A 2D slab of Mo₃S₂Se₃Te (space group Cm) (1L nanosheet) was studied in rVV10 (remark: doubtful), where its hole conductivity effective mass (directional harmonic mean) equals 0.754 m_0.

Within r2SCAN+D3(BJ), Ca5MgTe6 (space group C2/m) is found to have a hole conductivity effective mass (directional harmonic mean) of 0.351 m_0.

Zr₂Pt₂GaBi (space group I-42d) was studied in LDA, where its hole conductivity effective mass (directional harmonic mean) equals 0.495 m_0.

Ag₄AlGa₃S₈ (space group C2) was studied in rMS-RPBEl, where its hole conductivity effective mass (directional harmonic mean) equals 0.642 m_0.

Within r2SCAN, Y₅Ru₂O₁₂ (space group C2/m) is found to have a hole conductivity effective mass (directional harmonic mean) of 2.696 m_0.

Within PBEsol, K8Au4P2BiSb (space group Imm2) (remark: doubtful) is found to have a hole conductivity effective mass (directional harmonic mean) of 1.185 m_0.

PbCl₂F (space group I4/mmm) was studied in HSEsol, where its hole conductivity effective mass (directional harmonic mean) equals 0.478 m_0.

MgCd₂SSe₂ (space group Imm2) was studied in r2SCAN (remark: doubtful), where its hole conductivity effective mass (directional harmonic mean) equals 0.406 m_0.

K₄ZnCdPbSn (space group Cm) was studied in r2SCAN (remark: doubtful: the gap is so narrow that the bands may be inverted), where its hole conductivity effective mass (directional harmonic mean) equals 0.676 m_0.

Within r2SCAN, Ca2ScAgTe4 (space group P2/m) is found to have a hole conductivity effective mass (directional harmonic mean) of 0.418 m_0, a G_VRH of 23.52 GPa, an E_VRH of 60.60 GPa, a ν (Hill average) of 0.288, an aggregate compressional wave velocity VP of 3.891 km/s and a polycrystalline transverse sound velocity of 2.123 km/s.

Within r2SCAN, Sr₄Mg₂BiP₃ (space group Cm) is found to have a hole conductivity effective mass (directional harmonic mean) of 0.401 m_0, a G_VRH of 27.22 GPa, an E_VRH of 67.48 GPa, an excess enthalpy over a mechanical mixture of Cmc21 Sr₂MgBi₂ and Cmc21 Sr₂MgP₂ of 22.21 meV atom⁻¹, a ν (Hill average) of 0.240 and an aggregate compressional wave velocity VP of 4.461 km/s.

Within TASK, CaAg2SiSe4 (space group I222) is found to have a hole conductivity effective mass (directional harmonic mean) of 0.354 m_0.

ScIn₂CrO₆ (space group R3) was studied in PBEsol (remark: doubtful), where its hole conductivity effective mass (directional harmonic mean) equals 3.866 m_0.

Na₂Pb₂S₃ (space group C2/m) was studied in PBEsol, where its hole conductivity effective mass (directional harmonic mean) equals 0.403 m_0, its G_VRH equals 13.88 GPa, its E_VRH equals 35.11 GPa, its ν (Hill average) equals 0.265 and its aggregate compressional wave velocity VP equals 3.047 km/s.

CuAsO₂ (space group P-1) was studied in LDA+U (remark: doubtful), where its hole conductivity effective mass (directional harmonic mean) equals 1.034 m_0.

Pb₅S₄Se (space group I4/m) was studied in r2SCAN, where its hole conductivity effective mass (directional harmonic mean) equals 0.148 m_0.